Calculated properties

Within r2SCAN, a C dangling bond with three Si back bonds near the interface of SiO2 on 4H-SiC{0001} polar faces (0.8 Å into the 4H-SiC from interface 2, the C face, (000-1), of 4H-SiC against SiO2, total charge 0, reaction: C• + H2 → C-H + H) (remark: one path at one site in one model; the products have a lower arrangement; only H's modes are counted; the same calculation in HSE06 missed its lab check) is found to have a ZPE(TS) − ZPE(initial state), H isotope of -0.125 eV, a zero-point energy correction to the forward activation energy, with deuterium of -0.088 eV, a zero-point correction to the reverse barrier with hydrogen of -0.081 eV, a zero-point correction to the reverse barrier with deuterium of -0.058 eV, a zero-point energy contribution to ΔE of reaction, with hydrogen of -0.044 eV and a ZPE(final state) − ZPE(initial state), D isotope of -0.031 eV.
a regular Si-O bond near the interface of nitrided SiO2 on Si(001) (0.9 Å into the amorphous SiO2 from interface 1, total charge 0, reaction: among the atoms of Si-O + H2, a step that breaks H-H and forms Si-H and O-H) was studied in r2SCAN (remark: one path at one site in one model; a more direct path may be much lower; a higher saddle may be missing; only H's modes are counted, with one too many at the saddle; not checked against measurements), where its ZPE(TS) − ZPE(initial state), H isotope equals 0.224 eV, its zero-point energy correction to the forward activation energy, with deuterium equals 0.158 eV, its zero-point correction to the reverse barrier with hydrogen equals -0.013 eV, its zero-point correction to the reverse barrier with deuterium equals -0.009 eV, its zero-point energy contribution to ΔE of reaction, with hydrogen equals 0.237 eV and its ZPE(final state) − ZPE(initial state), D isotope equals 0.167 eV.
V_O near the a-SiO2/a-InGaZnO4 interface, model 2 (0.5 Å into the amorphous InGaZnO4 from interface 2, total charge +2, reaction: H in the O vacancy + H on a nearby anion → the vacancy + H2) was studied in r2SCAN (remark: one path at one site in one model; an end point may not be fully relaxed; more than one step, with one saddle converged; only H's modes are counted; not checked against measurements), where its ZPE(TS) − ZPE(initial state), H isotope equals -0.163 eV, its zero-point energy correction to the forward activation energy, with deuterium equals -0.116 eV, its zero-point correction to the reverse barrier with hydrogen equals -0.001 eV, its zero-point correction to the reverse barrier with deuterium equals -0.001 eV, its zero-point energy contribution to ΔE of reaction, with hydrogen equals -0.162 eV and its ZPE(final state) − ZPE(initial state), D isotope equals -0.115 eV.